First-principles data

cubic GaAs, As_Ga–Mg_Ga, charge +1, atom: As with 3 Ga at 2.42 to 2.43 Å and 1 Mg at 2.53 Å, 2.5 Å from the defect; r²SCAN; ground-state partial charge on arsenic from Bader analysis: -0.93 e; defect-induced change in the Bader charge on arsenic: -0.26 e